compound & space group & system & method & result \\
\hline
monoclinic MoS4Zr & P2/m, monoclinic & at 2 GPa & optB88-vdW & density of states within about 0.2 eV of the Fermi level 0.638 states/eV per atom \\
monoclinic GeMoSi5Ta2 & Cm, monoclinic & - & LDA & density of states within about 0.2 eV of the Fermi level 0.240 states/eV per atom \\
eta-AuSn4 & Ccce, orthorhombic & -0.75% biaxial strain in the (010) plane & LDA & density of states within about 0.2 eV of the Fermi level 0.448 states/eV per atom \\
tetragonal Fe2Si2Y & I4/mmm, tetragonal & - & PBE & density of states within about 0.2 eV of the Fermi level 0.967 states/eV per atom \\
tetragonal CuNb & P4/mmm, tetragonal & - & r²SCAN & density of states within about 0.2 eV of the Fermi level 0.802 states/eV per atom; mean Fermi velocity 5.542 10⁵ m/s; shear modulus (Hill average) 54.46 GPa; Young's modulus (Hill average) 147.9 GPa; elastic constant C11 238.0 GPa; elastic constant C12 143.7 GPa \\
orthorhombic NiPdSi2 & Pmc2_1, orthorhombic & - & PBE & density of states within about 0.2 eV of the Fermi level 0.261 states/eV per atom \\
tetragonal CuNiTi & I4mm, tetragonal & +2% uniaxial strain along [110] & LDA & density of states within about 0.2 eV of the Fermi level 0.479 states/eV per atom; mean Fermi velocity 3.529 10⁵ m/s; energy relative to the unstrained cell 4.366 meV/atom; uniaxial stress, positive in tension 5.877 GPa \\
CdHgPF & P-6m2 & - & LDA & density of states within about 0.2 eV of the Fermi level 0.137 states/eV per atom \\